Simulation summary

Formula & Space group & Case & Theory & Remark & Result & experimental value \\
\hline
hexagonal SrAuAg (11-20) surface & P-6m2 & thickness t = 9.4 Å & hybrid DFT (HSE06) & doubtful: it includes the strain energy of another functional's geometry & surface energy 0.7 J/m² & - \\
monoclinic Zr$_2$VN$_2$ (110) surface & C2/m & thickness t = 8.2 Å & DFT (PBEsol) & - & work function 2.9 eV & - \\
orthorhombic Cs$_2$AgCuO$_4$ (010) surface & Amm2 & thickness t = 7.8 Å & SevenNet-0 (machine-learned potential) & - & surface energy 0.2 J/m² & - \\
tetragonal ordered Ga$_{0.8}$Al$_{0.2}$Sb & I-4m2 & neutral Al-site vacancy, supercell of 50 atoms & DFT (r2SCAN) & - & theoretical widest gap near the Fermi level 0.545 eV; theoretical gap between filled and empty levels 0.000 eV & Ga0.8Al0.2Sb (alloy, F-43m): band gap 0.94 eV (300 K, cast ingot, p-type 8.6e17 to 2.8e18 cm-3, optical) \\
rhombohedral Al$_4$Zr$_2$C$_5$ & R-3m & - & r2SCAN+D3(BJ)-ATM & - & density of states within about 0.4 eV of the Fermi level 0.150 states/eV per atom & - \\
orthorhombic scandium oxybromide & Pmmn & two-dimensional structure, 2-layer stack & r2SCAN+D3(BJ) & - & cleavage energy 0.2 J/m² & - \\
tetragonal Sc$_3$CoIn$_2$ & P4/mmm & neutral Co self-interstitial, supercell of 24 atoms & DFT (r2SCAN) & - & largest shift of a host atom 0.351 Å & - \\
rhombohedral SrNiGe$_2$ & R-3m & - & r2SCAN+rVV10 & - & formation energy -0.6 eV per atom & - \\
orthorhombic Al$_6$As$_5$Sb & Pmm2 & neutral As antisite on the Sb site, 48-atom cell, chemical potentials of the pure elements & DFT (PBEsol) & - & formation energy -0.8 eV & - \\
Al2B5N7 & C2 & - & vdW-DF-cx & doubtful: it includes the strain energy of another functional's geometry & formation energy -1.2 eV per atom & - \\
monoclinic CsBC$_2$F$_8$ & P2$_1$/m & - & hybrid DFT (HSE06) & - & theoretical widest gap near the Fermi level 8.608 eV; theoretical gap between filled and empty levels 8.608 eV & - \\
Ba2CuO2ClBr & Fmm2 & - & DFT (r2SCAN) & - & volume 21 Å³ per atom & - \\
tetragonal Ag$_2$CuSn & P4/mmm & substitutional Pd on the Cu site, 1-in-8 replacement & DFT (r2SCAN) & - & substitution energy -1.0 eV & - \\
rhombohedral Ta$_3$WO$_6$ & R3 & substitutional Mo on the Ta site (site 3 of 3), 1-in-12 replacement & DFT (PBEsol) & - & substitution energy 0.2 eV & - \\
triclinic GaSeS & P1 & neutral Ga-site vacancy (next to 2 S and 2 Se), supercell of 36 atoms & vdW-DF2 & - & theoretical widest gap near the Fermi level 0.377 eV; theoretical gap between filled and empty levels 0.000 eV & - \\
monoclinic Hf$_3$TaNb$_3$C$_7$ & Cm & neutral C-site vacancy (site 7 of 7), supercell of 42 atoms & DFT (PBEsol) & - & density of states within about 0.4 eV of the Fermi level 0.267 states/eV per atom & - \\
FeB-type TiSi & Pnma & Sb substituting for Ti, 1 in 16 & vdW-DF-cx & doubtful: it includes the strain energy of another functional's geometry & substitution energy 4.8 eV & - \\
cubic Ca$_2$RuH$_6$ (111) surface & Fm-3m & thickness t = 16.4 Å & DFT (PBEsol) & - & surface energy 0.6 J/m² & - \\
monoclinic Mg$_3$Al$_2$Pb$_{10}$S$_{15}$ & Cm & distant pair & DFT (PBEsol) & doubtful: the cells may differ in a second way, such as a distortion that only some of them made, so their differences needn't come from the stated change & interaction energy of the pair (negative for attraction) 0.065 eV & - \\
trigonal Au$_3$In$_4$Sb$_2$ & P3m1 & - & hybrid DFT (HSE06) & doubtful & density of states within about 0.4 eV of the Fermi level 0.288 states/eV per atom & - \\
Ti3B4 & C2/m & In substituting for Ti (7-fold site), 1 in 15 & DFT (PBEsol) & - & density of states within about 0.4 eV of the Fermi level 0.367 states/eV per atom & - \\
stannite Ag$_2$CdGeSe$_4$ & - & - & DFT (r2SCAN) & - & formation energy -0.4 eV per atom & - \\
monoclinic Sr$_2$Ir$_2$Sn (100) surface & C2/c & thickness t = 9.9 Å & DFT (PBEsol) & - & surface energy 1.4 J/m² & - \\
BaMgAu2Ga & I-4m2 & (100) surface, 4.4 Å film & BEEF-vdW & - & work function 2.9 eV & - \\
trigonal Ba$_2$Rh (11-20) surface & P-3m1 & thickness t = 11.1 Å & DFT (r2SCAN) & - & mean distance to the nearest neighbour 2.805 Å; distance between the film's outermost nuclei 8.611 Å; shortest distance between two atoms 2.632 Å & - \\
trigonal Ru$_7$Rh$_2$Ni & P3m1 & substitutional Pt on the Rh site (next to 6 Rh and 6 Ru), 25% Pt doping & DFT (r2SCAN) & - & density of states within about 0.4 eV of the Fermi level 1.010 states/eV per atom & - \\
tetragonal ordered Ba$_{2.5}$Ca$_{0.5}$Mg$_2$ (101) surface & P4/mmm & thickness t = 16.7 Å & r2SCAN+SOC & - & density of states within about 0.2 eV of the Fermi level 1.151 states/eV per atom & - \\
cubic Mn$_2$FeAs (110) surface & F-43m & thickness t = 4.0 Å & DFT (PBEsol) & - & density of states within about 0.2 eV of the Fermi level 0.907 states/eV per atom; spin polarisation near the Fermi level -20.06 %; largest spin moment on one atom 3.728 μB & - \\
WPt & Pmma & - & TPSS & - & density of states within about 0.4 eV of the Fermi level 0.608 states/eV per atom & - \\
Ca3GaN & Pm-3m & - & DFT (r2SCAN) & - & density of states within about 0.4 eV of the Fermi level 0.636 states/eV per atom & - \\
YZrSe3 & P21/m & - & DFT (r2SCAN) & - & volume 24 Å³ per atom & - \\
tetragonal CdHgSeTe & P-4m2 & substitutional S on the Te site (next to 4 Hg), 1-in-8 replacement & DFT (r2SCAN) & - & substitution energy 0.0 eV & - \\